First-principles data

Compound	Functional	Remark	Result
one Pt atom on free-standing monolayer 1T-HfSe2 with two Se vacancies, one in each face and as close as they can be	RPBE on r2SCAN+rVV10 geometries	not checked against measurements; may not be converged; the empty opening is metastable; leaving the opening costs more	trans-sheet penetration energy barrier measured from the as-landed position 1.10 eV
Nb adatom on a free-standing h-BN monolayer with a 21.8° 5-7 grain boundary with B-B bonds	RPBE on r2SCAN+rVV10 geometries	not checked against measurements; assumes that the spin changes freely	penetration barrier from above, relative to the landing site 2.36 eV; activation energy for passing through the sheet from below, starting from the landing site 2.26 eV
one Ag atom on free-standing pristine monolayer 1H-MoS2, at 6% biaxial tension	RPBE on r2SCAN+rVV10 geometries	not checked against measurements	trans-sheet penetration energy barrier measured from the as-landed position 2.65 eV
single Ag atom on S-deficient freestanding monolayer 1T-ZrS$_{2}$, with a closest pair of S atoms removed from the top and bottom surfaces	r2SCAN+rVV10	not checked against measurements; the empty opening is metastable	trans-sheet penetration energy barrier measured from the as-landed position 1.36 eV
V adatom on a free-standing 1H-WSe$_{2}$ monolayer containing a single top-layer Se vacancy	HSE06+rVV10 on r2SCAN+rVV10 geometries	not checked against measurements; from below, a trap on the path costs more to leave	penetration barrier from above, relative to the landing site 3.30 eV; activation energy for passing through the sheet from below, starting from the landing site 1.22 eV
one Cs atom on a free-standing 1H-MoS$_{2}$ monolayer with an S tetravacancy, two adjacent sites vacant in both the top and bottom faces	r2SCAN+rVV10	not checked against measurements	trans-sheet penetration energy barrier measured from the as-landed position 5.77 eV
yttrium adatom on freestanding polycrystalline-type graphene with a 21.8° tilt grain boundary of pentagon-heptagon (5-7) dislocations	rev-vdW-DF2 on r2SCAN+rVV10 geometries	not checked against measurements	trans-sheet penetration energy barrier measured from the as-landed position 6.53 eV
Mo adatom on a free-standing 1T-PtSe$_{2}$ monolayer containing a single top-layer Se vacancy	RPBE on r2SCAN+rVV10 geometries	not checked against measurements; from below, a trap on the path costs more to leave; assumes that the spin changes freely	penetration barrier from above, relative to the landing site 2.24 eV; activation energy for passing through the sheet from below, starting from the landing site 0.14 eV